{"compound": "hexagonal Hf1 Si1 V1", "space_group": "P-62m, #189", "method": "r2SCAN", "density [g/cm3]": 8.903, "mean nearest-neighbor separation [Å]": 2.594, "lattice parameter a [Å]": 6.890, "lattice parameter c [Å]": 3.505, "mean V-site bond distance (CN = 4) [Å]": 2.545}
{"compound": "C7H6N4Se", "space_group": "P-1", "method": "vdW-DF-C09", "theoretical minimum direct band gap [eV]": 1.848}
{"compound": "rhombohedral In3 Se4", "space_group": "R-3m, #166", "system": "at 3 GPa", "method": "HSE06+D3(BJ)", "mean atomic volume [A^3/atom]": 22.8}
{"compound": "MnAl", "space_group": "Imma", "system": "no spin", "method": "AM05", "theoretical energy gap [eV]": 0.00}
{"compound": "rhombohedral Cd2 Mg5 S4 Se3", "space_group": "R3m, #160", "method": "PET-MAD-S 1.6+D3(BJ) (machine-learned potential)", "mean atomic volume [A^3/atom]": 24.5}
{"compound": "tetragonal F2 O1 Pb2", "space_group": "P4_2/nmc, #137", "method": "PBEsol", "formation energy [eV atom⁻¹]": -1.89}
{"compound": "hexagonal Al1 C2 Se1 Ti4", "space_group": "P-6m2, #187", "method": "PBEsol", "formation energy [eV atom⁻¹]": -0.95}
{"compound": "Ga2STe2", "space_group": "Imm2", "method": "HSE06", "remark": "doubtful", "CBM effective mass [mₑ]": 0.31}
{"compound": "orthorhombic Ca1 Mn2 O5", "space_group": "Pmmn, #59", "system": "+3% uniaxial strain along [001]", "method": "HSE06", "theoretical energy gap [eV]": 1.98}
{"compound": "tetragonal Sr2FeMoO6 (strontium ferromolybdate)", "space_group": "P4/mmm, #123", "system": "P4/mmm order with 67% unlike pairs", "method": "r2SCAN", "remark": "doubtful", "magnetization M [Bohr magnetons per atom]": 0.40, "expt.": "Sr2FeMoO6 (I4/m): saturation moment per atom = 0.3 μB (magnetization)"}
{"compound": "Zn2Sb2O7", "space_group": "C2/m", "method": "r2SCAN", "harmonic mean of the directional hole effective masses [mₑ]": 2.725}
{"compound": "hexagonal SnTe2 (tin ditelluride)", "space_group": "P6_3mc, #186", "method": "r2SCAN", "remark": "doubtful", "N(E) within ~0.2 eV of E_F [states/eV per atom]": 0.327}
{"compound": "trigonal Nb1 Se4 Te2 W2", "space_group": "P3m1, #156", "method": "r2SCAN", "N(E) within ~0.2 eV of E_F [states/eV per atom]": 0.499}
{"compound": "triclinic ordered TiAl1.5In0.5N3", "space_group": "P1, #1", "method": "HSE06", "theoretical energy gap [eV]": 0.98}
{"compound": "orthorhombic Au1 C6 F5", "space_group": "Cmcm, #63", "method": "r²SCAN+D3(BJ)", "mean atomic volume [A^3/atom]": 12.8}
{"compound": "ZnCdMnNbO6", "space_group": "P1", "system": "spins alternating (100) planes", "method": "HSE06", "remark": "doubtful: it includes the strain energy of another functional's geometry", "ΔE vs. FM start [meV per Mn atom]": -0.24}
{"compound": "triclinic Al11 Cr4", "space_group": "P-1, #2", "system": "at 4 GPa", "method": "PBEsol+DMFT", "remark": "doubtful: the cells may differ in a second way, such as a distortion that only some of them made, so their differences needn't come from the stated change", "largest local d moment surviving at long times in the paramagnet [μB]": 0.569, "largest instantaneous d-shell magnetic moment [μB]": 2.068}
{"compound": "CuF3", "space_group": "C2/m", "method": "PBEsol+D3", "magnetization M [Bohr magnetons per atom]": 0.50}
{"compound": "cubic In4 Pd1 Pt3", "space_group": "Im-3m, #229", "system": "+1.5% uniaxial strain along [110], other dimensions held", "method": "HISS+SOC", "theoretical energy gap [eV]": 0.00}
{"compound": "monoclinic Cu1 S4 W1", "space_group": "P2/c, #13", "system": "at 4 GPa", "method": "PET-MAD-S 1.6 (machine-learned potential)", "mean atomic volume [A^3/atom]": 17.2}
{"compound": "Mg3Cu4Sn", "space_group": "I4/mmm", "method": "PET-OMat-S (machine-learned potential)", "lowest q = 0 optical phonon frequency ν_opt (minus sign if imaginary) [cm^-1]": 62.89}
{"compound": "tetragonal ordered CaAl0.5Ga0.5N", "space_group": "I-4m2, #119", "method": "HSE06", "remark": "doubtful", "N(E) within ~0.4 eV of E_F [states/eV per atom]": 0.102}
{"compound": "tetragonal Al3 Pt1 Ru2", "space_group": "P4/mmm, #123", "system": "at 20 GPa", "method": "SCAN", "N(E) within ~0.2 eV of E_F [states/eV per atom]": 0.402}
{"compound": "tetragonal Cs3 Ni1 O2", "space_group": "P4_2/mnm, #136", "method": "SevenNet-0 (machine-learned potential)", "B_0 [GPa]": 18}